{"formula": "Ca₂AgAuCu₂Si₄", "sg": "C222, no. 21", "xc": "PBEsol", "average DOS within approximately ±0.4 eV of the Fermi level [states/eV per atom]": 0.316, "G_Hill [GPa]": 47.28, "VRH Young's modulus [GPa]": 122.5, "largest normal-mode wavenumber at the simulation cell's Brillouin-zone center [cm^-1]": 439.3, "enthalpy of mixing ΔH_mix from the I4̄m2 end members CaAgCuSi₂ and CaAuCuSi₂ [meV/atom]": -0.183, "Poisson's ratio from the Hill-averaged bulk and shear moduli": 0.295}
{"formula": "fluorite-type BaBr2", "sg": "Fm-3m", "xc": "HSE06+D3", "largest normal-mode wavenumber at the simulation cell's Brillouin-zone center [cm^-1]": 120.2}